Calculated properties

With rev-vdW-DF2, we obtain for MoSe₄Ta (Cm, no. 8) a density of states within about 0.4 eV of the Fermi level of 0.312 states/eV per atom.
Calculations on the (110) CoNi₄ surface (I4/m, no. 87) (7.8 Å thin film) with hybrid DFT (HSE06) (remark: doubtful: it includes the strain energy of another functional's geometry) yield a surface energy of 2.06 J/m².
Calculations on a 2D sheet of Br₄CrLi (P2/m, no. 10) (3-layer slab) with DFT (r2SCAN) yield a largest spin moment on one atom of 2.852 μB.
With r2SCAN+rVV10, we obtain for the (001) surface of TlFeBr3 (Pnma) (15.1 Å film) an ionization potential of 4.99 eV.
Calculations on the (010) Sc₆SnZn₅ surface (Cmmm, no. 65) (7.1 Å thin film) with r2SCAN+rVV10 yield a work function of 3.94 eV.
With r2SCAN+rVV10, we obtain for ScNbO4 (C2/m) a volume of 13.6 Å³ per atom.
Calculations on PdPtSi₂ (P2₁/m, no. 11) with DFT (PBEsol) yield a density of states within about 0.2 eV of the Fermi level of 0.237 states/eV per atom.
With vdW-DF3-opt1, we obtain for Cd incorporated on the Sr sublattice (Cd_Sr) in CuO₃Sr₂ (Immm, no. 71) (1/10 substitution) a density of states within about 0.4 eV of the Fermi level of 0.130 states/eV per atom.
With r2SCAN+D3(BJ), we obtain for B₂Cu₂S₂SeTe (C2, no. 5) a computed band gap of 1.52 eV.
Calculations on the (10-10) surface of ZrTaCSn (P-3m1) (11.4 Å film) with DFT (PBEsol) yield a work function of 3.70 eV.
Calculations on Nb4B2SnGe (P-6m2) with PET-OMat-S (machine-learned potential) yield a shear modulus (Hill average) of 91.90 GPa, a Young's modulus (Hill average) of 230.1 GPa, an elastic constant C11 of 246.8 GPa, an elastic constant C12 of 91.36 GPa, an elastic constant C13 of 117.0 GPa and an elastic constant C33 of 250.1 GPa.
With hybrid DFT (HSE06), we obtain for the (10-10) surface of WRh5 (P-62m) (4.1 Å film) a work function of 3.90 eV.
Calculations on Mg incorporated on the Zn sublattice (Mg_Zn) in Rh₂Zn (I4/mmm, no. 139) (1/9 substitution) with DFT (PBEsol) yield a density of states within about 0.4 eV of the Fermi level of 1.144 states/eV per atom.
With DFT (PBEsol), we obtain for a (110) thin film of Cr₂Mg₂O₇ (roughly 15 angstroms thick, using the ordered phase's crystallographic axes, outermost oxygen atoms replaced by sulfur) a largest spin moment on one atom of 1.163 μB.
Calculations on the (100) surface of MgPdGa (I4mm) (8.1 Å film) with r2SCAN+rVV10 (remark: doubtful: it includes the strain energy of another functional's geometry) yield a surface energy of 1.52 J/m².
Calculations on Hf₂In₅ (P4/mbm, no. 127) with hybrid DFT (HSE06) yield a density of states within about 0.4 eV of the Fermi level of 0.426 states/eV per atom.
With PBEsol+U, we obtain for the neutral F vacancy (Vac_F) (site 1 of 2) in BaF₆InV (P3m1, no. 156) (calculated in a cell of 27 atoms) (remark: doubtful) a computed widest gap near the Fermi level of 1.289 eV.
With HLE17, we obtain for CdMg₂S₃TeZn (Pm, no. 6) a computed band gap of 2.42 eV.
With r2SCAN+rVV10, we obtain for the (101̄0) In₅Sr surface (P6/mmm, no. 191) (9.0 Å thin film) a density of states within about 0.2 eV of the Fermi level of 0.451 states/eV per atom.
With DFT (r2SCAN), we obtain for the (001) Si₄TiV surface (C2/m, no. 12) (21.2 Å thin film) a mean distance to the nearest neighbour of 2.450 Å, a distance between the film's outermost nuclei of 19.63 Å and a shortest distance between two atoms of 2.347 Å.
Calculations on Ir substituting for Hf in 1T-HfTe2 (P-3m1) (1 in 9) with hybrid DFT (HSE06) yield a density of states within about 0.4 eV of the Fermi level of 0.162 states/eV per atom.
With rMS-RPBEl, we obtain for N substituting for H (1-fold site) in Ca4Rh3H12 (Im-3m) (1 in 24) (remark: doubtful) a density of states within about 0.4 eV of the Fermi level of 0.091 states/eV per atom.
With DFT (PBEsol), we obtain for Pb incorporated on the Ag sublattice (Pb_Ag) (next to 6 Ag, 2 Ba and 4 Zn) in Ag₇BaZn₅ (Cm, no. 8) (1/14 substitution) a lattice constant a of 10.74 Å, a lattice constant b of 9.568 Å, a lattice constant c of 5.181 Å, a mean distance from the doped site to its 12 nearest neighbours of 3.035 Å and a change in volume per atom of 2.639 %.
With GAM, we obtain for the (0001) Mg₄Pt₃ surface (R3̄m, no. 166) (21.2 Å thin film) (remark: doubtful) a density of states within about 0.2 eV of the Fermi level of 0.368 states/eV per atom.
Calculations on the (11-20) surface of ScInAl (P-6m2) (9.3 Å film) with WC (remark: doubtful) yield a density of states within about 0.2 eV of the Fermi level of 0.635 states/eV per atom.
With DFT (PBEsol), we obtain for Au₂Pd₂Ti₃Zr₅ (Imm2, no. 44) a bulk modulus of 137 GPa.
Calculations on Rh2CoNi5Ag4 (P1) with DFT (PBEsol) yield a density of 10.45 g/cm³, a mean distance to the nearest neighbour of 2.493 Å, a lattice constant a of 5.145 Å, a lattice constant b of 5.333 Å, a lattice constant c of 6.716 Å and a mean distance from Co to its 12 nearest neighbours of 2.610 Å.
Calculations on Au₂CaCl₂O₄Sr₃ (Pm, no. 6) with DFT (PBEsol) yield an energy of mixing from Ca2AuO2Cl and Sr2AuO2Cl in the R-3m structure of 6.684 meV/atom.
With DFT (PBEsol), we obtain for AlAuTa₂ (P4/mmm, no. 123) (remark: without LO-TO splitting) a highest zone-center phonon frequency of 353 cm⁻¹.
Calculations on the (100) BiInSn₃ surface (P2₁/m, no. 11) (7.7 Å thin film) with DFT-LDA yield a work function of 4.04 eV.
With hybrid DFT (HSE06), we obtain for Heusler Cu₂HoIn a computed band gap of 0.00 eV.
With hybrid DFT (HSE06), we obtain for a neutral O interstitial in RuIrO4 (Cmmm) (24-atom cell) a density of states within about 0.4 eV of the Fermi level of 0.290 states/eV per atom.